Computed values

Calculations on monoclinic lithium thallium titanium telluride (LiTlTiTe3) (No. 11) with r2SCAN+rVV10 yield a mean Bader charge (Li) of 0.86 e, a mean Bader charge (Tl) of 0.50 e, a mean Bader charge (Ti) of 1.53 e and a mean Bader charge (Te) of -0.96 e.

Calculations on orthorhombic intermetallic Sc2Mn3Fe (No. 63) with DFT (r2SCAN) yield a mean Bader charge (Sc) of 1.41 e, a mean Bader charge (Mn) of -0.61 e and a mean Bader charge (Fe) of -0.98 e.

With DFT (r2SCAN), we obtain for cubic intermetallic La2Y2Rh3 (No. 199) a mean Bader charge (La) of 1.19 e, a mean Bader charge (Y) of 1.59 e and a mean Bader charge (Rh) of -1.85 e.

With r2SCAN+U, we obtain for monoclinic SrLaMnTaO6 (No. 7) a mean Bader charge (Sr) of 1.62 e, a mean Bader charge (La) of 2.16 e, a mean Bader charge (Mn) of 1.54 e, a mean Bader charge (Ta) of 2.96 e and a mean Bader charge (O) of -1.38 e.

Calculations on Ba2Au4ZnSn3 (P-4m2) with DFT (r2SCAN) yield a mean Bader charge (Ba) of 1.32 e, a mean Bader charge (Au) of -0.97 e, a mean Bader charge (Zn) of 0.32 e and a mean Bader charge (Sn) of 0.31 e.

Calculations on orthorhombic hafnium titanium nitride (Hf2TiN3) (No. 71) with DFT (r2SCAN) yield a mean Bader charge (Hf) of 2.13 e, a mean Bader charge (Ti) of 1.65 e and a mean Bader charge (N) of -1.97 e.

Calculations on monoclinic Na(NH3)2Br (No. 15) with r2SCAN+rVV10 yield a mean Bader charge (Na) of 0.87 e, a mean Bader charge (N) of -1.18 e, a mean Bader charge (H) of 0.39 e and a mean Bader charge (Br) of -0.82 e.

Calculations on monoclinic C4H9Br3FMnN (No. 4) with r2SCAN+rVV10 yield a mean Bader charge (N) of -1.06 e, a mean Bader charge (H) of 0.17 e, a mean Bader charge (Mn) of 1.32 e, a mean Bader charge (C) of 0.25 e, a mean Bader charge (Br) of -0.70 e and a mean Bader charge (F) of -0.68 e.

With DFT (r2SCAN), we obtain for monoclinic intermetallic Ca3Ag4Zn4 (No. 12) a mean Bader charge (Ca) of 1.41 e, a mean Bader charge (Ag) of -0.88 e and a mean Bader charge (Zn) of -0.18 e.

With DFT (r2SCAN), we obtain for tetragonal intermetallic Ba2MgAg4Ga3 (No. 115) a mean Bader charge (Ba) of 1.26 e, a mean Bader charge (Mg) of 1.35 e, a mean Bader charge (Ag) of -0.83 e and a mean Bader charge (Ga) of -0.17 e.

Calculations on orthorhombic sodium titanium chloride (Na2TiCl4) (No. 55) with r2SCAN+U yield a mean Bader charge (Na) of 0.89 e, a mean Bader charge (Ti) of 1.54 e and a mean Bader charge (Cl) of -0.83 e.

With DFT (r2SCAN), we obtain for E-phase TiNiSi a mean Bader charge (Ti) of 1.41 e, a mean Bader charge (Ni) of -0.71 e and a mean Bader charge (Si) of -0.71 e.